r2SCAN run on Au3 Sn1 Sr2 in R-3m finished: calculated band-gap energy = 0.00 eV
HSE06 run on Ba4 Br3 I2 P1 in Cm finished: calculated band-gap energy = 2.42 eV
r2SCAN+rVV10 run on Co4 Ir1 Ni3 in C222 finished: calculated band-gap energy = 0.00 eV
PBE0 run on ordered AlAs0.5Sb0.5 in P3m1, +1% (0001) biaxial strain finished: calculated band-gap energy = 1.48 eV
HSE06+D3(BJ) run on tungstenite (tungsten disulfide) in P6_3/mmc, +1.5% (0001) biaxial strain, out-of-plane dimension fixed finished: calculated band-gap energy = 1.33 eV; vs observed: unstrained WS2 (layer-type, P63/mmc): band gap 1.35 eV
optB86b-vdW run on ordered MoSi0.75Ge0.25 in C2/m finished: calculated band-gap energy = 0.00 eV
SCAN+rVV10 run on Ba2ScNaO4 in P4/mmm finished: calculated band-gap energy = 1.02 eV
LDA run on Al1 Cu3 S4 in I-42m, +0.75% [001] uniaxial strain finished: calculated band-gap energy = 0.00 eV